First-principles data

Formula	Space group	Case	experiment	Theory	Remark	Result
triclinic Bi25 Ga1 O39	P1	Pb incorporated on the Bi sublattice, site 1a at 0.25 0.07 0.58	-	r²SCAN with HSE06 band edges	further charges may be stable	0–0 transition energy for electron capture starting from charge state 0 2.80 eV
monoclinic La1 Mg1 O6 Sr1 Ta1	Pc	O-site vacancy, site 2a at 0.0 0.48 0.79	-	DD-RSH-CAM	-	charge-state transition level (-/2-) under the CBM 0.60 eV
monoclinic Au2 Rb2 Te4 U1	C2/m	gold-197 Mössbauer spectra	-	r²SCAN+rVV10	-	Au quadrupole splitting 4.23 mm/s; Vzz(Au) 39.3 ×10²¹ V/m²; ηQ(Au) 0.29
tetragonal aluminum vanadate	I-4	vanadium on the Al site	-	r²SCAN with HSE06 band edges	further charges may be stable	charge-state transition level (2+/+) referenced to the VBM 1.77 eV; charge-state transition level (2+/+) under the CBM 3.25 eV; charge-state transition level (+/0) referenced to the VBM 2.89 eV; charge-state transition level (+/0) under the CBM 2.13 eV
tetragonal Cl2 Cs1 F2 Rb1	I4mm	-	-	r²SCAN shifted to the HSE06 gap	-	Abbe number (νd) 24
orthorhombic Bi2 Cs1 Cu1 S4	Cmc21	-	-	r²SCAN+rVV10	-	bulk modulus 26.7 GPa
tetragonal Cu2 Li2 O9 S2	P42	-	-	r²SCAN	-	u_rms,∥c(Li, 298 K) 0.163 Å; u_rms of Li perpendicular to c at 298 K 0.137 Å; u_rms,∥c(Cu, 298 K) 0.083 Å; u_rms of Cu perpendicular to c at 298 K 0.094 Å; u_rms,∥c(S, 298 K) 0.087 Å; u_rms of S perpendicular to c at 298 K 0.089 Å
orthorhombic Ba1 Mg1 P2 Sr1	Cmc21	negative charge carriers (e⁻)	-	r²SCAN + spin-orbit coupling	-	maximum PF/τ at 600 K with a Seebeck coefficient of at least 100 μV/K in magnitude 24 ×10¹⁰ W/(m K² s)
monoclinic O4 W1 Zn2	C2/c	W interstitial, in the growth that favours it most	-	r²SCAN with HSE06 band edges	further charges may be stable	formation energy in the +4 charge state with the Fermi level at the valence band maximum 2.34 eV
double perovskite La2CoFeO6	P21/c	-	-	r²SCAN+U	-	distance between the nearest cobalt and oxygen atoms 1.93 Å; distance between the nearest iron and oxygen atoms 2.00 Å; distance between the nearest lanthanum and oxygen atoms 2.42 Å
monoclinic F6 Fe1 K2	C2/m	-	-	r²SCAN + spin-orbit coupling	-	magnetocrystalline anisotropy K 1.24 MJ/m³; E_MAE 0.98 meV per magnetic atom; μ₀H_K 8.4 T; magnetic hardness parameter κ 3.39; theoretical maximum energy product 27 kJ/m³
I-42d MgGeP2(001) on P-4m2 InGaAs2(001) [zincblende (100)]	-	-	-	r²SCAN+rVV10	-	work of separation (WoS) 2.07 J/m2
Hf3Mn2Co7	R-3m	-	-	r²SCAN + spin-orbit coupling	-	magnetocrystalline anisotropy K 0.11 MJ/m³; E_MAE 0.012 meV per magnetic atom
tetragonal O2 Sc2 Te1	I4/mmm	-	-	r²SCAN	-	αe 2.85; binding energy of the electron polaron 104 meV
baddeleyite (zirconia)	-	Ca incorporated on the Zr sublattice next to N incorporated on the O sublattice	-	HSE	-	metastable charge-state transition level (4+/3+) referenced to the VBM 0.38 eV; metastable charge-state transition level (4+/3+) under the CBM 4.90 eV; metastable charge-state transition level (2-/3-) referenced to the VBM 2.31 eV; metastable charge-state transition level (2-/3-) under the CBM 2.97 eV
Sr2Mn2Ni15	R-3m	-	-	r²SCAN + spin-orbit coupling	-	magnetocrystalline anisotropy K 1.73 MJ/m³; E_MAE 0.16 meV per magnetic atom; μ₀H_K 5.7 T; magnetic hardness parameter κ 1.94; theoretical maximum energy product 115 kJ/m³
TaN(10-10) (P-62m)/InSe(0001) (P63/mmc) interface	-	-	-	r²SCAN+rVV10	-	closest atomic contact across the interface 2.60 Å; interface dipole -0.44 eV
tetragonal Ir4 Mg3 Zr1	P4/mmm	-	-	r²SCAN	-	Vzz(Ir) -4.83 ×10²¹ V/m²; ηQ(Ir) 0.86; Ir quadrupolar coupling magnitude 95.3 MHz; Ir NQR frequency ν_NQR (highest line) 53.3 MHz
tetragonal Au4 In1 Pd1 Sr1	I-4m2	-	-	r²SCAN	-	Vzz(Au) -18.3 ×10²¹ V/m²; ηQ(Au) 0.70
β-silver metavanadate	Cm	F incorporated on the O sublattice, site 2a at 0.29 0 0.62, in equilibrium with the phases into which the crystal would decompose	-	r²SCAN with HSE06 band edges	further charges may be stable	formation energy with the Fermi level at midgap 0.21 eV
monoclinic Al4 Ba6 O15 Sc2	P2/c	La incorporated on the Ba sublattice, site 4g at 0.5 0.25 0.58	-	r²SCAN with HSE06 band edges	-	charge-state transition level (+/0) under the CBM 0.62 eV
Rh(001)/rutile-structured TiO2(110)	-	-	-	r²SCAN+rVV10	this method failed a lab check: a work of adhesion's change between two substrates	work of separation (WoS) 1.22 J/m2; metal–substrate work of adhesion Wa (not exceeding 2σ_metal) 1.22 J/m2; Young–Dupré contact angle 127 degrees
tetragonal Ba1 Bi1 F6	P42/mcm	-	-	r²SCAN	-	distance between the nearest bismuth and fluorine atoms 2.12 Å; distance between the nearest barium and fluorine atoms 2.54 Å
orthorhombic Cl1 H2 O2 Tm1	Pnma	at 300 K	-	r²SCAN+rVV10	-	heat-capacity-weighted anharmonic linewidth (% of frequency) 1.6
monoclinic Al1 Ca3 N3	P21/c	Ca on the Al site, in the growth that favours it most	-	r²SCAN with HSE06 band edges	-	formation energy with the Fermi level at midgap 1.72 eV
monoclinic rubidium lithium molybdate	Cc	negative charge carriers (e⁻)	-	HSE06 + spin-orbit coupling	The electrons are so heavy that they may hop rather than move in bands, which the calculation assumes	Seebeck coefficient S at T = 300 K and doping concentration 1e+21 cm⁻³ -176 μV/K
ZrTaCo2	Amm2	-	-	r²SCAN + spin-orbit coupling	-	orbital moment of Zr for a-axis magnetisation 0.011 μ_B
rhombohedral S1 Sb2 Se2	R-3m	p-type transport	-	r²SCAN + spin-orbit coupling	The undoped crystal's own electrons and holes change the coefficient by 10 μV/K or more up to 10¹⁸ per cm³ at 300 K, up to 10¹⁹ at 600 K and up to 10²⁰ at 900 K, and the second set's often at heavier doping and lower temperature too. Those values hang on the gap, and on giving electrons and holes the same relaxation time. r2SCAN usually makes a gap too narrow. HSE06 gives these bands a gap of 0.18 eV	peak relaxation-time-normalized power factor at 900 K 90 ×10¹⁰ W/(m K² s)
bowieite (rhodium(III) sulfide)	-	on the r2SCAN structure	band gap 0.8 eV (orthorhombic, thermal gap)	G0W0 from r²SCAN	-	computed Eg 0.76 eV
tetragonal As4 Cu1 La2 Ni3	P-4m2	-	-	r²SCAN	-	energy above the hull (EAH) 3 meV per atom
cubic Mn4 Ta1 Ti1	F-43m	-	-	r²SCAN	-	energy above the hull (EAH) 46 meV per atom
LiMgVF6	P42nm	-	-	r²SCAN + spin-orbit coupling	-	magnetocrystalline anisotropy K 0.13 MJ/m³; E_MAE 0.080 meV per magnetic atom; μ₀H_K 1.4 T; magnetic hardness parameter κ 1.70; theoretical maximum energy product 11 kJ/m³